Calculated properties

formula, symmetry, case, theory, remark, result
monoclinic HfO2, "P2_1/c, no. 14", "interstitial iridium atom (Ir_{i}), net magnetization 1 μB (q = +4), 0 μB (q = +3)", DD-r2SCAN, an unsure charge correction, ε(+3/+4) − Ev 1.20 eV; Ec − ε(+3/+4) 5.38 eV
wurtzite GaN, P63mc, "Mn on Ga's site next to a vacancy of Ga, net spin 5 μB at charge 0 and 4 μB at charge -1", HISS, the spin is unsure; this method missed its lab check, ε(-1/0) − Ev 1.85 eV; Ec − ε(-1/0) 2.20 eV
β-Si3N4, -, "gold on the silicon site (Au_{Si}), net magnetization 2 μB (q = +1), 1 μB (q = 0)", HISS, the spin is unsure; this method missed its lab check, ε(0/+1) − Ev 0.67 eV; Ec − ε(0/+1) 5.95 eV
monoclinic As2Se3, P21/c, "Sn on Se's site, on the 4e site with 2 As neighbours at a mean 2.41 Å", HSE06, a charge may not be stable, ε(-1/0) − Ev 1.68 eV; Ec − ε(-1/0) 0.38 eV; ε(-2/-1) − Ev 1.76 eV; Ec − ε(-2/-1) 0.30 eV
Bi adatom on a freestanding InSe monolayer, -, -, r2SCAN+rVV10 with spin–orbit coupling, its spin or shape changed in this method; such values missed their lab check, ε(+1/+2) − Ev -0.63 eV; Ec − ε(+1/+2) 2.68 eV; (+2/+1) charge transition level relative to the vacuum level -6.87 eV; ε(0/+1) − Ev 0.98 eV; Ec − ε(0/+1) 1.07 eV; (+1/0) charge transition level relative to the vacuum level -5.26 eV
BN, F-43m, interstitial Ti, HSE06, a lower state may be missing; less sure for a partly filled d or f shell; a charge may not be stable; the host's gap may be too narrow; this method missed its lab check, ε(+1/+2) − Ev 2.96 eV; Ec − ε(+1/+2) 2.83 eV
alpha-quartz SiO2, "P3_221, no. 154", "silicon self-interstitial (Si_{i}), M_tot = 0 μ_B at q = +2, M_tot = 1 μ_B at q = +1, metastable state at q = +2", r²SCAN, this method missed its lab check, ε(+1/+2) − Ev 2.75 eV; Ec − ε(+1/+2) 3.86 eV
interstitial Ru in amorphous Al2SiO5, -, mean over the most stable site of each cell, DD-PBE0 on r2SCAN geometries, not checked against measurements; a learned potential made the glass, ε(+2/+3) − Ev 2.55 eV; ε(+1/+2) − Ev 3.92 eV; ε(0/+1) − Ev 4.85 eV; ε(-1/0) − Ev 5.72 eV
substitutional defect Co_Mo in an unsupported 2H-MoTe2 sheet one monolayer thick, -, -, r2SCAN+rVV10 with spin–orbit coupling, such values missed their lab check, ε(-1/0) − Ev 0.78 eV; Ec − ε(-1/0) 0.26 eV; (0/-1) charge transition level relative to the vacuum level -4.17 eV; ε(-2/-1) − Ev 1.42 eV; Ec − ε(-2/-1) -0.38 eV; (-1/-2) charge transition level relative to the vacuum level -3.52 eV
4H-SiC, -, "palladium on the silicon site (Pd_{Si}), hexagonal Si site, spin moment 1 μB in charge state +1 and 2 μB in charge state 0", HSE06, -, ε(0/+1) − Ev 0.94 eV; Ec − ε(0/+1) 2.20 eV
HfZrO4, "Cmmm, no. 65", interstitial boron atom (B_{i}), r2SCAN with HSE06 band edges, a lower state may be missing; the host's gap may be too narrow, ε(-3/+3) − Ev 4.46 eV; Ec − ε(-3/+3) 0.83 eV
zircon-type ZrSiO4, -, interstitial sodium atom (Na_{i}), r2SCAN with HSE06 band edges, a lower state may be missing; the host's gap may be too narrow; the carriers probably lie mostly on the host's atoms, ε(0/+1) − Ev 5.61 eV; Ec − ε(0/+1) 0.83 eV
Pb2ZrTiO6, "R3m, no. 160", interstitial tungsten atom (W_{i}), DD-RSH-CAM, "a lower state may be missing; spin-orbit coupling matters here, and is left out; less sure for a partly filled d or f shell; a charge may not be stable; this method missed its lab check", ε(+3/+4) − Ev 2.58 eV; Ec − ε(+3/+4) 1.80 eV; ε(+2/+3) − Ev 2.80 eV; Ec − ε(+2/+3) 1.58 eV; ε(+1/+2) − Ev 2.95 eV; Ec − ε(+1/+2) 1.43 eV
S substituting for W in an isolated 2H-WS2 monolayer biaxially compressed by 2%, -, -, rev-vdW-DF2, such values missed their lab check, ε(0/+1) − Ev -0.05 eV; Ec − ε(0/+1) 1.93 eV; (+1/0) charge transition level relative to the vacuum level -5.90 eV; ε(-1/0) − Ev 1.33 eV; Ec − ε(-1/0) 0.55 eV; (0/-1) charge transition level relative to the vacuum level -4.52 eV
AlN, -, interstitial phosphorus atom (P_{i}), G0W0@r2SCAN + r2SCAN relaxation energies, a lower state may be missing; the host's gap may be too narrow; not converged with the cell's size; not checked against measurements, ε(0/+1) − Ev 2.90 eV; ε(-1/0) − Ev 3.79 eV
alpha-Al2O3, R-3c, Fe on Al's site, DD-RSH-CAM, less sure for a partly filled d or f shell; a charge may not be stable; the host's gap may be too wide; this method missed its lab check, ε(+1/+2) − Ev 1.01 eV; Ec − ε(+1/+2) 8.97 eV; ε(-2/-1) − Ev 9.69 eV; Ec − ε(-2/-1) 0.29 eV